Calculated properties

Crystal & Space group & Functional & Result \\
\hline
CoMn$_4$Hf$_5$ & P4/mmm, #123 & r2SCAN with spin–orbit coupling & cobalt orbital moment m$_{orb}$ for S ∥ c 0.055 μB; cobalt orbital moment m$_{orb}$ for S ∥ a 0.046 μB \\
PdCr$_2$C & R3m, #160 & r2SCAN & d ln M/d ln V 1.25; bulk modulus −V(∂P/∂V) 155 GPa \\
PdCa$_2$SrBa & P4/mmm, #123 & r2SCAN & R(450 nm) 49 %; R(550 nm) 49 %; R(633 nm) 54 %; R(650 nm) 55 % \\
NaNdP2S6 & P-1 & r2SCAN & CBM effective mass 1.30 mₑ \\
Mn$_2$AgRbBr$_6$ & C2/c, #15 & r2SCAN+U+rVV10 & mean net atomic charge of Rb from Bader analysis 0.84 e; mean net atomic charge of Ag from Bader analysis 0.50 e; mean net atomic charge of Mn from Bader analysis 1.32 e; mean net atomic charge of Br from Bader analysis -0.66 e \\
Sn$_2$ZnTb & P4/nmm, #129 & r2SCAN & mean atomic volume 23.2 Å3/atom \\
LiCrF4 & P21/c & r2SCAN+U & conduction-band density-of-states effective mass 5.3 mₑ; CB effective density of states at room temperature 3e+20 cm^-3; separation between the lowest conduction band and the next one of the same spin 0.61 eV; hole effective mass 17 mₑ; hole DOS mass m$_{dh}$ 23 mₑ; 300 K effective density of valence-band states N$_V$ 2.8e+21 cm^-3 \\
RbSbAs$_2$O$_8$ & P$\bar{3}$, #147 & r2SCAN shifted to the HSE06 gap & n$_{⊥c}$ (λ = 589 nm) 1.69; real part of the refractive index for E ∥ c at 589 nm 1.75 \\
PdRhFe$_2$ & P4/mmm, #123 & r2SCAN & abs(C$_Q$) for Pd 43.5 MHz; Pd NQR frequency ν$_{NQR}$ (highest line) 13.1 MHz \\
Al$_2$ZnSe$_2$S$_2$ & Pm, #6 & r2SCAN & Zn 3d electron count per atom (filled states) 10; barycentre of the filled part of the Zn 3d band referenced to the valence band edge E$_v$ -6.89 eV; Al 3p electron count per atom (filled states) 1.6; Se 4p electron count per atom (filled states) 4.8; barycentre of the filled part of the Se 4p band referenced to the valence band edge E$_v$ -2.92 eV; S 3p electron count per atom (filled states) 4.8 \\
FeCs$_2$Br$_4$ & P$\bar{1}$, #2 & r2SCAN+U+rVV10 shifted to the HSE06 gap & long-wavelength index of refraction 1.73; ε$_∞$ 3.00; index of refraction at 589 nm 1.77; optical anisotropy Δn in the long-wavelength limit 0.013; birefringence (λ = 589 nm) 0.014; V$_d$ 31 \\
Ti$_3$ScS$_6$ & P$\bar{1}$, #2 & r2SCAN & maximum ρλ over the transport axes 278 ×10⁻¹⁶ Ω m² \\
Cs2NiH6 & Fm-3m & r2SCAN & elastic shear modulus 5.9 GPa; modulus of elasticity 15.5 GPa; Poisson's ratio (μ) 0.32; volumetric mass density 3.24 g/cc; bulk modulus −V(∂P/∂V) 14.4 GPa; universal anisotropy index (5G_V/G$_R$ + K$_V$/K$_R$ − 6) 0.00 \\
ZnCo$_2$Zr & Fm$\bar{3}$m, #225 & r2SCAN & interband contribution to ε$_2$ at 3 eV 14; interband contribution to ε$_2$ at 5 eV 8.1 \\
Ag3ClF5 & C2/m & r2SCAN & μ_Cl -0.09 μB \\
Nb$_3$MgCa$_4$N$_8$ & R$\bar{3}$m, #166 & r2SCAN & N_3d(E$_F$) of Ca in states/(eV·Ca atom) 0.12; N_4d(E$_F$) of Nb in states/(eV·Nb atom) 0.41; N_2p(E$_F$) of N in states/(eV·N atom) 0.069 \\
Ba2AgZn4Ge3 & P-4m2 & r2SCAN & interband contribution to ε$_2$ at 0.5 eV 39; interband contribution to ε$_2$ at 0.75 eV 22; interband contribution to ε$_2$ at 1 eV 26; interband contribution to ε$_2$ at 1.25 eV 21; interband contribution to ε$_2$ at 1.5 eV 19; interband contribution to ε$_2$ at 2 eV 23 \\
Ba6PtAu2P & R3 & r2SCAN & principal component of the electric field gradient at the phosphorus site -0.70 ×10²¹ V/m²; η of the EFG at P 0.00 \\
PuAlAcO$_6$ & P312, #149 & r2SCAN & basal-plane hole effective mass 5.1 mₑ; hole mass parallel to the c-axis 7.0 mₑ \\
FeTa & Pm$\bar{3}$m, #221 & r2SCAN & μ_0M_s 0.40 T; spin polarization at the Fermi level 67 % \\
BaSr7Mn2Ti6O24 & Amm2 & HSE06 & largest absolute integrated magnetization in any Mn atomic sphere 2.60 μB \\
Pt6CuIn & P4/mmm & r2SCAN & unscreened intraband plasma energy 5.75 eV; position of the lowest plasmon resonance 23.81 eV; plasmonic figure of merit −ε′/ε″ at 633 nm 0.46; solar absorptance of an opaque sample 30 %; T$_{lum}$ (film thickness 10 nm) 21 %; spectral width of the indefinite-permittivity range 0.00 eV \\
Mg2Zr3PdPt2Al & Amm2 & r2SCAN & mean net atomic charge of Mg from Bader analysis 1.51 e; mean net atomic charge of Zr from Bader analysis 1.57 e; mean net atomic charge of Pd from Bader analysis -3.11 e; mean net atomic charge of Pt from Bader analysis -2.98 e; mean net atomic charge of Al from Bader analysis 1.32 e \\
MnSr$_2$Te$_3$ & Pnma, #62 & r2SCAN & ⟨μ$_{spin}$(Mn)⟩ including induced moments 4.92 μB \\
ordered Cs$_{0.5}$Rb$_{0.25}$K$_{0.25}$I & P2/m, #10 & r2SCAN+rVV10 & conduction-band density-of-states effective mass 0.35 mₑ; CB effective density of states at room temperature 5.1e+18 cm^-3; splitting between the lowest and second-lowest conduction bands 0.33 eV; hole effective mass 2.6 mₑ; hole DOS mass m$_{dh}$ 4.5 mₑ; 300 K effective density of valence-band states N$_V$ 2.4e+20 cm^-3 \\
UCs$_4$Se$_4$ & I$\bar{4}$2m, #121 & r2SCAN+rVV10 & Cs 5p electron count per atom (filled states) 5.9; barycentre of the filled part of the Cs 5p band referenced to the valence band edge E$_v$ -8.54 eV; U 6d electron count per atom (filled states) 2.7; U 5f electron count per atom (filled states) 2.8; barycentre of the filled part of the U 5f band referenced to the valence band edge E$_v$ -0.43 eV; Se 4p electron count per atom (filled states) 4.9 \\
TlRb$_3$O$_3$ & C2/m, #12 & r2SCAN & formation energy -1.20 eV atom⁻¹ \\
In$_4$AgNi & P4/mmm, #123 & r2SCAN & wavelength of the reflectance dip 670 nm; reflectance at the dip 57 % \\
BaSc$_2$P$_4$O$_{14}$ & P$\bar{1}$, #2 & r2SCAN & ratio of bulk to shear moduli (K/G) 1.24; longitudinal wave velocity 5.59 km s⁻¹; sound velocity v$_T$ (shear mode) 3.48 km s⁻¹; Debye-averaged speed of sound 3.84 km s⁻¹; T$_D$ 469 K; theoretical minimum κ$_L$ 1.2 W m⁻¹ K⁻¹ \\
GaIrRuHf & F$\bar{4}$3m, #216 & r2SCAN & N_5d(E$_F$) of Hf in states/(eV·Hf atom) 0.017; N_4d(E$_F$) of Ru in states/(eV·Ru atom) 0.096; N_5d(E$_F$) of Ir in states/(eV·Ir atom) 0.065; N_4s(E$_F$) of Ga in states/(eV·Ga atom) 0.00; N_4p(E$_F$) of Ga in states/(eV·Ga atom) 0.008 \\
In$_2$BaAs$_2$O$_7$ & R32, #155 & r2SCAN shifted to the HSE06 gap & n$_{⊥c}$ (λ = 589 nm) 1.81; real part of the refractive index for E ∥ c at 589 nm 1.75 \\
HfCuCsSe$_2$S & Cmcm, #63 & r2SCAN+rVV10 shifted to the HSE06 gap & long-wavelength index of refraction 2.68; ε$_∞$ 7.20; index of refraction at 589 nm 2.97; optical anisotropy Δn in the long-wavelength limit 0.412; birefringence (λ = 589 nm) 0.546; direct optical absorption onset E$_{onset}$ at 1 μm⁻¹ 1.38 eV \\